DFT results

optB88-vdW//r2SCAN+rVV10 gives the reaction [C2H3O2]* + WF6 → F* + [C2H3O2]WF5 at a full inhibitor layer of acetic acid (bound by AcOH + OH* → C2H3O2* + H2O; 3.4 per nm²), less one molecule per cell, on amorphous SiO2 with 4.1 OH per nm² (1.45 nm² cell) (remark: not checked against measurements; an unconfirmed saddle; one patch of a glass that a learned potential made; the slab has a lower form) a transition-state energy relative to the separated reactants of 0.29 eV and an activation barrier relative to the adsorbed state of 0.82 eV.
optB88-vdW//r2SCAN+rVV10 predicts that the reaction [C6H5N]H* + HfCpCl3 → [C6H5N]Hf(C5H5)Cl2* + HCl (HfCpCl3 = trichloro(cyclopentadienyl)hafnium) at a full inhibitor layer of aniline (bound by aniline → C6H6N* + ½ H2; 1.9 per nm²) on clean ruthenium (0001) surface (1.57 nm² supercell) (remark: not checked against measurements; a higher saddle may lie on the way; from a constrained structure, not a true saddle; the true top may be higher) has a transition-state energy relative to the separated reactants of -0.42 eV and an activation barrier relative to the adsorbed state of 1.76 eV.
optB88-vdW//r2SCAN+rVV10 gives the reaction N-H* + Ru(EtCp)(NC4H4) → N-Ru(EtCp)* + pyrrole (Ru(EtCp)(NC4H4) = (ethylcyclopentadienyl)(pyrrolyl)ruthenium) at a full inhibitor layer of acetylacetone (enol) (bound by Hacac + NH2* → C5H7O2* + NH3; 3.4 per nm²) on amorphous Si$_{3}$N$_{4}$ surface with 4.3 NH$_{2}$ nm⁻² and 4.3 NH nm⁻² (1.16 nm² supercell) (remark: not checked against measurements; from a constrained structure, not a true saddle; its edge-sharing tetrahedra may be unusually reactive; one patch of a glass that a learned potential made; the slab has a lower form) a transition-state energy relative to the separated reactants of 4.94 eV, an activation barrier relative to the adsorbed state of 5.83 eV and an inhibitor-induced shift in transition-state energy (inhibited minus uninhibited surface, each at its best site) of 4.89 eV.